Compound; Case; Theory; Remark; Result
hydroxylated monoclinic HfO2(001), with 7.6 bridging OH per nm²; "C atom (in C4H12HfN2; bonded to 3 H and N; one of 4 alike) of the adsorbed product of the step O-H* + O-Hf(NMe2)3* → (O)2Hf(NMe2)2* + HNMe2 (earlier: Hf(NMe2)4 binds at O-H and loses NMe2 as HNMe2), coverage 0.95 per nm²"; r2SCAN on r2SCAN+rVV10 geometries; the product may have lower forms; "Q_Bader of C (ground state) 0.31 e; C Bader charge (core-hole state, incl. hole charge) -0.81 e; Bader electrons gained by the adsorbate upon core-hole creation (overestimates the charge transfer) 0.17; range of initial-state C 1s core-level shifts among like atoms (max − min) 0.23 eV"
pristine AlN (10-10) facet; "C atom (in C4H10Al; bonded to 3 H and C; C-C 1.55 Å) of reacted AlEt3 (split into C4H10Al (on Al and N) and C2H5 (on Al)), coverage 1.08 per nm²"; r2SCAN on r2SCAN+rVV10 geometries; other products may be lower; "Q_Bader of C (ground state) -0.04 e; C Bader charge (core-hole state, incl. hole charge) -1.11 e; Bader electrons gained by the adsorbate upon core-hole creation (overestimates the charge transfer) 0.14"
bare Si0.5Ge0.5(100), with buckled dimers (p(2×2)); "C atom (in C4H10AlO; bonded to 3 H and Al) of reacted AlMe2(OiPr) (split into C4H10AlO (on Ge and Si) and CH3 (on Si)), coverage 0.82 per nm²"; r2SCAN on r2SCAN+rVV10 geometries; "one random arrangement of the alloy; other products may be lower"; "Q_Bader of C (ground state) -0.81 e; C Bader charge (core-hole state, incl. hole charge) -1.44 e; Bader electrons gained by the adsorbate upon core-hole creation (overestimates the charge transfer) 0.31"
clean Ir(111) surface; "C atom (in C7H9; bonded to 2 H and 2 C) of the adsorbed product of the step Ru(EtCp)2 → Ru(EtCp)* + EtCp*, coverage 0.98 per nm²"; r2SCAN on r2SCAN+rVV10 geometries; the product may have lower forms; "Q_Bader of C (ground state) 0.04 e; C Bader charge (core-hole state, incl. hole charge) -1.09 e; Bader electrons gained by the adsorbate upon core-hole creation (overestimates the charge transfer) 0.71"
clean anatase TiO2(101) surface; C atom (bonded to H and 2 C) of intact adsorbed pyrrole, coverage 0.86 per nm²; r2SCAN on r2SCAN+rVV10 geometries; -; "Q_Bader of C (ground state) -0.10 e; C Bader charge (core-hole state, incl. hole charge) -1.22 e; Bader electrons gained by the adsorbate upon core-hole creation (overestimates the charge transfer) 0.12"
hydroxylated α-cristobalite SiO2(101) (single silanols, 4.9 OH/nm²); "C atom (in a molecule with no bond to the surface; bonded to 3 H and N; one of 2 alike) of intact adsorbed Me2NNH2, coverage 0.61 per nm²"; r2SCAN on r2SCAN+rVV10 geometries; -; "Q_Bader of C (ground state) 0.31 e; C Bader charge (core-hole state, incl. hole charge) -0.76 e; Bader electrons gained by the adsorbate upon core-hole creation (overestimates the charge transfer) 0.06; range of initial-state C 1s core-level shifts among like atoms (max − min) 0.10 eV"
bare (11-20) face of 4H-SiC; "C atom (in CH3; bonded to 3 H, and to Si of the surface) of reacted InMe3 (split into CH3In (on C and Si), CH3 (on Si) and CH3 (on C)), coverage 0.93 per nm²"; r2SCAN on r2SCAN+rVV10 geometries; other products may be lower; "Q_Bader of C (ground state) -0.75 e; C Bader charge (core-hole state, incl. hole charge) -1.37 e; Bader electrons gained by the adsorbate upon core-hole creation (overestimates the charge transfer) 0.26"
pristine α-Al2O3(1-102); "C atom (in C5H7O2; bonded to H and 2 C) of reacted acetylacetone (enol) (split into C5H7O2 (on Al) and H (on O)), coverage 0.82 per nm²"; r2SCAN on r2SCAN+rVV10 geometries; other products may be lower; "Q_Bader of C (ground state) -0.08 e; C Bader charge (core-hole state, incl. hole charge) -1.27 e; Bader electrons gained by the adsorbate upon core-hole creation (overestimates the charge transfer) 0.11"